Calculated properties

Crystal, Space group, Case, Theory, Total spin magnetic moment of the cell [μ_B], Maximum site-projected spin moment [μ_B]
chalcopyrite AgAlSe2, I-42d, "Cr substituting for Ag, 1 in 10", PBEsol, 4.931, 3.916